Computed values

AgScTe₂O₈ [No. 65], (010) facet, 10.7 Å thick by r2SCAN meta-GGA → surface energy per unit area 0.3 J/m^2
CuScSe₂ [No. 12], (100) facet, 12.5 Å thick by HSE12s (remark: doubtful: it includes the strain energy of another functional's geometry) → surface energy per unit area 0.3 J/m^2